Simulation summary

Within HISS, a ScAgF<sub>4</sub>(010) slab in P2<sub>1</sub>/c, #14 (5.2 Å slab) (remark: doubtful: it includes the strain energy of another functional's geometry) is found to have a surface formation energy of 0.22 J/m².
Within r²SCAN, a BaScSn(100) slab in P4/nmm, #129 (7.4 Å slab) is found to have a surface formation energy of 0.80 J/m².
Se at the O position (next to 2 Si) in K2NiF4-type dicalcium silicate (5% Se-doped) was studied in RS-DDH, where its calculated largest eigenvalue gap in the neighborhood of the Fermi level equals 6.242 eV and its calculated energy separation between the highest filled and lowest empty states equals 6.242 eV.
As at the S position (next to 2 Cd and 2 Zn) in CdZn<sub>3</sub>S<sub>2</sub>Se<sub>2</sub> in Amm2, #38 (25% As-doped) was studied in DFT-LDA, where its calculated largest eigenvalue gap in the neighborhood of the Fermi level equals 0.321 eV and its calculated energy separation between the highest filled and lowest empty states equals 0.000 eV.
Within GGA-PBEsol, Al at the In position in La<sub>4</sub>RhIn in C2/c, #15 (substitution level 1/4) is found to have an energy of substitution of 0.45 eV.
Within PET-MAD-S 1.6 (machine-learned potential), neutral interstitial Si in La<sub>3</sub>Pt<sub>2</sub>Si<sub>4</sub> in C2/m, #12 (pure-element reservoirs, 27-atom supercell) is found to have an energy of formation of 1.47 eV.
LiAgAl<sub>2</sub>S<sub>4</sub> in I-4, #82 was studied in PET-OMAD-S+D3(BJ) (machine-learned potential), where its formation energy equals -1.09 eV/atom.
Within MACE-MPA-0 (machine-learned potential), the (001) surface of Pt7Ag5 in C2/m (13.7 Å film) is found to have a surface formation energy of 1.17 J/m².
Within GGA-PBEsol, the (0001) surface of V4Mo in R-3m (17.4 Å film) is found to have a surface formation energy of 3.26 J/m².
a Zr<sub>2</sub>TiNbN<sub>4</sub>(110) slab in P4mm, #99 (4.4 Å slab) was studied in MACE-MPA-0 (machine-learned potential), where its surface formation energy equals 1.32 J/m².
Zr<sub>2</sub>PdSi<sub>2</sub> in Immm, #71 was studied in r²SCAN+SOC, where its calculated bandgap equals 0.00 eV.
La<sub>4</sub>Se<sub>7</sub>S in P1, #1 was studied in HSE, where its volume equals 25.6 Å3/atom.
Within GGA-PBEsol, FrKI<sub>2</sub> in R-3m, #166 is found to have a minimum optical phonon frequency ω<sub>min</sub> at the Γ point (imaginary modes negative) of 45.86 1/cm.
Within r²SCAN, a neutral Ca-on-Sr antisite (site 2 of 2) in Sr<sub>3</sub>Ca<sub>4</sub>Zn in P4/mmm, #123 (cell size N<sub>atoms</sub> = 32) is found to have a density of states within about 0.4 eV of the Fermi energy of 1.089 states/eV per atom.
Y<sub>2</sub>PdGe in P2<sub>1</sub>/m, #11 was studied in HSE, where its calculated bandgap equals 0.00 eV.
a Ba<sub>2</sub>CoN<sub>2</sub>(001) slab in I4/mmm, #139 (6.3 Å slab) was studied in r²SCAN (remark: doubtful: so small a gap may close between the k-points), where its calculated bandgap equals 0.05 eV.
Be6NiZn in R-3m was studied in PET-OMat-S (machine-learned potential), where its C<sub>44</sub> equals 61.52 GPa, its Poisson's ratio (Voigt–Reuss–Hill average) equals 0.303, its longitudinal acoustic velocity (polycrystalline average) equals 7.103 km/s, its speed of sound (shear waves, polycrystal) equals 3.773 km/s and its θ<sub>D</sub> from the mean sound velocity equals 604.7 K.
Cr4AgZnTe8 in F-43m was studied in r²SCAN, where its density of states within about 0.4 eV of the Fermi energy equals 0.260 states/eV per atom, its DOS spin polarization near E<sub>F</sub> equals 27.49 % and its highest spin moment of any atom equals 3.261 Bohr magnetons.
S at the N position (next to 3 Ti and 3 Zr) in ZrTi<sub>2</sub>VN<sub>4</sub> in R-3m, #166 (substitution level 1/16) was studied in PET-OMat-S (machine-learned potential), where its energy of substitution equals 2.68 eV.
Neutral interstitial La in LaAgOSe in P4/nmm, #129 (pure-element reservoirs, 32-atom supercell) was studied in HSE (remark: doubtful: it includes the strain energy of another functional's geometry), where its energy of formation equals 4.00 eV.
Cl at the S position in zirconium monosulfide (ZrS) in P4/nmm, #129 (substitution level 1/16) was studied in mBEEF (remark: doubtful: it includes the strain energy of another functional's geometry), where its energy of substitution equals 1.42 eV.
The (110) surface of Ti8Ta in I4/mmm (6.1 Å film) was studied in HSE, where its density of states within about 0.2 eV of the Fermi energy equals 1.354 states/eV per atom.
Within DFT-LDA, P substituting for As in Ni7GaAs2 in I4/mmm (1 in 10) is found to have a density of states within about 0.4 eV of the Fermi energy of 0.592 states/eV per atom.
A neutral interstitial O atom in TaPd<sub>6</sub>Al in P4/mmm, #123 (cell size N<sub>atoms</sub> = 32) was studied in GGA-PBEsol, where its density of states within about 0.4 eV of the Fermi energy equals 0.328 states/eV per atom.